First-principles data

| crystal | symmetry | theory | rigidity modulus [GPa] | E [GPa] | Poisson's ratio σ | density ρ [g/cm3] | hydrostatic bulk modulus [GPa] | elastic anisotropy index Aᵁ |
|---|---|---|---|---|---|---|---|---|
| Cu₃Pt | I4/mmm | r²SCAN | 56.8 | 155 | 0.36 | 12.8 | 189 | 1.4 |
| Ru₅TaSc₂B₂ | P4/mbm | r²SCAN | 115 | 297 | 0.29 | 9.76 | 238 | 0.10 |